DFT results

Q: What does HSE06@PBE give for SnSi5Ge6 in Pm (+1.6% uniaxial strain along [100])?
A: The theoretical lowest direct band-gap energy E_dir is 0.835 eV.

Q: What does optB86b-vdW give for HfPtS4 in P2/m, no. 10 (+2% biaxial strain in the (100) plane)?
A: The theoretical lowest direct band-gap energy E_dir is 0.940 eV.

Q: What does DFT (LDA) give for spinel CdAl2O4 (+0.8% uniaxial strain along [001])?
A: The theoretical lowest direct band-gap energy E_dir is 2.833 eV.

Q: What does HSE06@PBE give for BePbF4 in Pnma, no. 62 (at 0.5 GPa)?
A: The theoretical lowest direct band-gap energy E_dir is 6.620 eV.